DFT results

According to DFT (r2SCAN), InAlTe2 [I4/mcm] has a net magnetization of 0.00 Bohr magnetons per atom.
At the r²SCAN+rVV10 level, Rb3AuO2 [No. 136] shows a net magnetization of 0.00 Bohr magnetons per atom.
At the DFT (r2SCAN) level, Co4NiPt [No. 174] shows a net magnetization of 1.43 Bohr magnetons per atom.
According to r²SCAN+rVV10, MgPdF6 [No. 14] has a bulk modulus B of 34 GPa.